Al3As2PO12 (C2) was studied in PBEsol, where its E_form equals -2.20 eV atom⁻¹. Within PBEsol, the (110) Fe₃Ni₂ surface (C2/m) (film thickness 11.2 Å) is found to have a work function of 4.78 eV. Within PBEsol, In₆P₂Sb₃As (Pmm2) is found to have a computed band-gap energy of 0.00 eV. Ni_Ga in AlGa₃P₄ (P-43m) (1 of 12 replaced) was studied in LDA (remark: doubtful: the moment doesn't fit the electron count, so bands are partly filled on this k-mesh), where its M_tot per cell equals 1.889 Bohr magnetons and its maximum local spin moment equals 0.674 Bohr magnetons. the (110) zinc blende AlP surface (F-43m) (film thickness 7.8 Å) was studied in LDA, where its electron affinity equals 4.60 eV. Within PET-OMAD-S (machine-learned potential), CdHg₇Zn₂Te₁₀ (P1) is found to have a bulk elastic modulus of 42 GPa. Within rVV10, α-SnSe (Pnma) is found to have an E_form of -0.47 eV atom⁻¹. Experiment gives it a formation enthalpy of -88.7 kJ/mol (298.15 K). Within r2SCAN, MoSeTe (P6₃mc) is found to have a directional harmonic mean hole mass ⟨1/mh*⟩⁻¹ of 1.090 m_0. AuCuO4F2 (C2) was studied in PBE+D3 (remark: doubtful: it includes the strain energy of another functional's geometry), where its E_form equals -0.46 eV atom⁻¹. the (0001) hexagonal GeO₂ surface (film thickness 5.8 Å) was studied in LDA, where its computed band-gap energy equals 1.95 eV. Measurements on bulk GeO2 (hexagonal, quartz type, P3121) find a band gap of 6.6 eV. Ti_Zr in Hf₂ZrN₂ (R-3m) (25% Ti substitution) was studied in r2SCAN, where its density of states within about 0.4 eV of the Fermi energy equals 0.395 states/eV per atom. Within r2SCAN, the (001) orthorhombic perovskite BaCeO₃ surface (Pnma) (film thickness 12.4 Å) is found to have a surface energy σ of 0.93 J/m2. W substituting for Ti (next to 4 C and 2 N) in Ti2CN (P4/mmm) (1 in 16) was studied in PBE, where its density of states within about 0.4 eV of the Fermi energy equals 0.338 states/eV per atom. Within r2SCAN, the (001) TiW surface (P2₁/m) (film thickness 15.4 Å) is found to have a work function of 3.41 eV. Within PBE+D3, AlNO₄ (I-4) is found to have a V/N of 11.0 Å^3/atom. MnSb₄ (P-1) was studied in MACE-MPA-0 (machine-learned potential), where its Debye characteristic temperature from elastic data equals 203.8 K.